First-principles data

When the band of the Al-C stretch of CH3 bonded to Al (mixed with the antisymmetric Al-O stretch of O bonded to two Al and C; one mode per cell) at the reacting site after the step O-SiMe3* + [AlMe2(OiPr)]2 → O-Al2Me3(OiPr)2* + SiMe4 (earlier: SiMe3(NMe2) binds at O-H and loses NMe2 as HNMe2) on α-cristobalite SiO$_2$(101) surface with 4.9 single silanol groups per nm² (computational cell 1.6 nm² in area) is calculated with PBEsol (remark: not checked against measurements; the product may have lower forms; less sure, as it couples to atoms that were held; rough, from few k-points), the sum of the two in-plane components of the infrared intensity per cell is 160 km/mol.